{"formula": "trigonal Ni2TaAs2", "sg": "No. 164", "case": "in the unit cell of HfNi2As2", "xc": "HSE06", "N(E) within ~0.2 eV of EF [states/eV per atom]": 0.319}
{"formula": "HfPt2Ag", "sg": "I4/mmm", "xc": "HSE06", "Debye temperature (elastic) [K]": 296.8}
{"formula": "Tl2ThSnS4", "sg": "P2/m", "xc": "HSE06", "heat of formation [eV atom⁻¹]": -1.08}
{"formula": "trigonal Au9Ti2Hf", "sg": "No. 164", "xc": "r2SCAN+D3(BJ)", "magnetic moment [μB/atom]": 0.35}
{"formula": "monoclinic Rh2As2SeS", "sg": "No. 4", "xc": "TASK", "remark": "doubtful", "direction-averaged hole mass mh (harmonic mean) [m_0]": 0.380}
{"formula": "hexagonal InHf2", "sg": "No. 194", "xc": "LDA", "N(E) within ~0.4 eV of EF [states/eV per atom]": 0.947, "maximum zone-centre phonon frequency ω_max of the modelled cell [cm-1]": 184.9}
{"formula": "tetragonal W2YSi2C", "sg": "No. 123", "xc": "SevenNet-l3i5 (machine-learned potential)", "remark": "without LO-TO splitting", "highest phonon wavenumber at q = 0 (without LO–TO splitting) [cm-1]": 620}
{"formula": "rhombohedral Mn2Ta3", "sg": "No. 166", "xc": "HSE06", "lowest optical phonon frequency at Γ (imaginary shown as negative) [cm-1]": 159.8}
{"formula": "trigonal Bi2CeLi3", "sg": "No. 164", "xc": "r²SCAN", "remark": "without LO-TO splitting", "highest phonon wavenumber at q = 0 (without LO–TO splitting) [cm-1]": 352}
{"formula": "rhombohedral Pd3Si2", "sg": "No. 166", "case": "+1.2% (0001) biaxial strain", "xc": "HSE06", "N(E) within ~0.2 eV of EF [states/eV per atom]": 0.311, "half-trace of the in-plane stress tensor (compression negative) [GPa]": 2.697}
{"formula": "tetragonal Nb3Te2", "sg": "No. 139", "xc": "PBEsol+DMFT", "largest local d moment surviving at long times in the paramagnet [μB]": 0.093, "maximum equal-time d-shell moment [μB]": 1.747, "effective mass enhancement": 1.098}
{"formula": "RbTe", "sg": "Pbam", "xc": "PBEsol", "heat of formation [eV atom⁻¹]": -0.81}
{"formula": "orthorhombic Cu2Ru", "sg": "No. 71", "xc": "r²SCAN", "electron-phonon coupling strength λ": 0.466, "electronic MFP λe (T = 300 K) [nm]": 5.043}
{"formula": "trigonal ZrP2O6F2", "sg": "No. 164", "xc": "AK13", "remark": "doubtful", "direction-averaged hole mass mh (harmonic mean) [m_0]": 2.838}
{"formula": "YTi2Al4", "sg": "I4/mmm", "xc": "PBEsol", "lowest optical phonon frequency at Γ (imaginary shown as negative) [cm-1]": 133.6, "basal-plane resistivity due to electron-phonon scattering at 300 K [μΩ·cm]": 58.27, "c-axis electron-phonon resistivity at 300 K [μΩ·cm]": 32.76, "electron-phonon coupling strength λ": 0.420, "electronic MFP λe (T = 300 K) [nm]": 3.485}
{"formula": "trigonal Al2Fe3Si", "sg": "No. 164", "xc": "r²SCAN", "N(E) within ~0.2 eV of EF [states/eV per atom]": 0.765, "DOS spin polarization near EF [%]": -65.85, "polycrystalline shear modulus in the Voigt-Reuss-Hill approximation [GPa]": 103.7, "VRH-averaged elastic modulus E [GPa]": 258.9, "elastic tensor component C11 [GPa]": 341.1, "elastic tensor component C12 [GPa]": 97.13}
{"formula": "monoclinic ordered SrBr0.75Cl1.25", "sg": "No. 6", "xc": "r²SCAN", "unit-cell edge length a [Å]": 7.521, "b [Å]": 4.634, "c-axis lattice parameter [Å]": 11.09, "ρ_calc [g cm⁻³]": 3.296, "mean NN distance [Å]": 2.970, "∠(a, c) of the conventional cell [°]": 90.33}
{"formula": "monoclinic Ga2Li2S3Se", "sg": "No. 5", "xc": "r²SCAN", "mean Ga–neighbor distance (4 nearest neighbors) [Å]": 2.316}
{"formula": "trigonal Ga2ZnSiO6", "sg": "No. 164", "case": "in the unit cell of ZnGa2GeO6", "xc": "rVV10", "computed electronic band gap [eV]": 0.00}
{"formula": "tetragonal NiZrSi", "sg": "No. 139", "xc": "HSEsol+SOC", "N(E) within ~0.2 eV of EF [states/eV per atom]": 0.461}
{"formula": "trigonal InAl3P3Bi", "sg": "No. 156", "case": "4.5 GPa", "xc": "HSE06", "remark": "doubtful", "computed electronic band gap [eV]": 0.25}
{"formula": "TiS", "sg": "P-6m2", "case": "+1.5% shear strain between [1-100] and [0001]", "xc": "r2SCAN+D3(BJ)-ATM", "N(E) within ~0.2 eV of EF [states/eV per atom]": 0.160, "average electron speed at the Fermi level [10⁵ m/s]": 2.420, "strain energy Es [meV per atom]": 1.554, "tangential stress [GPa]": 2.268}
{"formula": "rhombohedral Li2NaO3", "sg": "No. 155", "xc": "r²SCAN", "atomic volume [Å3/atom]": 10.1}
{"formula": "TiTaW2Si2", "sg": "Fmm2", "xc": "r2SCAN+SOC", "N(E) within ~0.2 eV of EF [states/eV per atom]": 0.700}
{"formula": "tetragonal SnNi3", "sg": "No. 139", "case": "-2% (110) biaxial strain", "xc": "r²SCAN", "unit-cell edge length a [Å]": 3.781, "c-axis lattice parameter [Å]": 6.919, "ρ_calc [g cm⁻³]": 9.909, "mean NN distance [Å]": 2.562, "min. Sn–1NN distance [Å]": 2.562, "d_max from Sn to its first coordination shell [Å]": 2.731}
{"formula": "CdInAsTe", "sg": "R3m", "xc": "LDA", "atomic volume [Å3/atom]": 29.8}
{"formula": "monoclinic SnTiSe4", "sg": "No. 12", "case": "-1.2% (100) biaxial strain", "xc": "HSE06+D3(BJ)", "N(E) within ~0.2 eV of EF [states/eV per atom]": 0.159, "strain energy Es [meV per atom]": 2.729, "half-trace of the in-plane stress tensor (compression negative) [GPa]": -1.498}
{"formula": "ZrTiAg2Cu2In2", "sg": "P-4m2", "xc": "r2SCAN+SOC", "N(E) within ~0.2 eV of EF [states/eV per atom]": 0.443}
{"formula": "tetragonal Ag2PtHf", "sg": "No. 139", "xc": "r²SCAN", "resistivity–mean free path product in the basal plane [10⁻¹⁶ Ω m²]": 13.69, "out-of-plane (c-axis) ρλ product [10⁻¹⁶ Ω m²]": 64.69}
{"formula": "monoclinic PtZrSe2Te2", "sg": "No. 6", "xc": "r2SCAN+D3(BJ)", "unit-cell edge length a [Å]": 6.169, "b [Å]": 3.866, "c-axis lattice parameter [Å]": 6.437, "ρ_calc [g cm⁻³]": 7.569, "mean NN distance [Å]": 2.612, "mean Pt–neighbor distance (6 nearest neighbors) [Å]": 2.658}
{"formula": "trigonal In2SiGeO6", "sg": "No. 157", "xc": "PBEsol", "heat of formation [eV atom⁻¹]": -1.80}
{"formula": "NaLiCs2S2", "sg": "C2/m", "xc": "PBEsol", "d_avg (Cs site to first-shell neighbours) [Å]": 3.391}